Computed values

## monoclinic InAu3Ca3 (space group C2/m)
r²SCAN results
d_NN(Au–In): 2.72 angstrom
minimum Au–Au interatomic distance: 2.78 angstrom
d_NN(Ca–Au): 3.07 angstrom

## tetragonal PdNb5Ta2 (space group I4/mmm)
r²SCAN results
minimum Nb–Nb interatomic distance: 2.83 angstrom
d_NN(Nb–Pd): 2.83 angstrom
d_NN(Ta–Nb): 2.83 angstrom

## orthorhombic Mo14VZr (space group Cmmm)
r²SCAN results
minimum Mo–Mo interatomic distance: 2.69 angstrom
d_NN(V–Mo): 2.74 angstrom
d_NN(Zr–Mo): 2.74 angstrom

## Mg4Au5Zn (space group P4/mmm)
r²SCAN results
d_NN(Au–Zn): 2.75 angstrom
d_NN(Mg–Au): 2.82 angstrom

## monoclinic IrLa3NSe (space group P21/m)
r2SCAN+rVV10 results
d_NN(La–N): 2.26 angstrom
d_NN(La–Ir): 2.78 angstrom
d_NN(La–Se): 3.16 angstrom

## monoclinic MgSrRb2Br6 (space group P21/c)
r2SCAN+rVV10 results
d_NN(Mg–Br): 2.67 angstrom
d_NN(Sr–Br): 2.99 angstrom
d_NN(Rb–Br): 3.41 angstrom

## monoclinic C14H18Cl2N2PdS2 (space group P21/c)
r2SCAN+rVV10 results
d_NN(N–H): 1.02 angstrom
d_NN(H–C): 1.08 angstrom
minimum C–C interatomic distance: 1.38 angstrom
d_NN(C–S): 1.76 angstrom
d_NN(N–Pd): 2.07 angstrom
d_NN(Pd–Cl): 2.32 angstrom

## triclinic Mo2Ca5N7 (space group P-1)
r²SCAN results
d_NN(Mo–N): 1.81 angstrom
d_NN(Ca–N): 2.35 angstrom

## orthorhombic GaAu3Ba2 (space group Fmmm)
r²SCAN results
d_NN(Au–Ga): 2.58 angstrom
d_NN(Ba–Au): 3.45 angstrom

## monoclinic NbCsSBr4 (space group C2)
r2SCAN+rVV10 results
d_NN(Nb–S): 2.15 angstrom
d_NN(Nb–Br): 2.52 angstrom
d_NN(Cs–Br): 3.71 angstrom

## Ba2Np3Se8 (space group C2/m)
r2SCAN+rVV10 results
d_NN(Np–Se): 2.78 angstrom
d_NN(Ba–Se): 3.20 angstrom

## monoclinic MnKF4 (space group P21/c)
r2SCAN+U results
d_NN(Mn–F): 1.82 angstrom
d_NN(K–F): 2.65 angstrom